DFT results

| formula | symmetry | system | functional | remark | substitution energy [eV] |
|---|---|---|---|---|---|
| Lu2ScAlO6 | R3 | Zr substituting for Sc, 1 in 4 | BEEF-vdW | doubtful: it includes the strain energy of another functional's geometry | 1.85 |
| PtAu2Sn3 | R-3c | In-on-Sn substitution, substitution level 1/12 | r2SCAN+SOC | doubtful: it includes the strain energy of another functional's geometry | -0.29 |
| rock-salt TaC | - | Rh-on-Ta substitution, substitution level 1/16 | r2SCAN+SOC | doubtful | 4.03 |
| Ba2In2O5 | C2/c | Pb-on-In substitution, substitution level 1/8 | WC | doubtful: it includes the strain energy of another functional's geometry | 1.67 |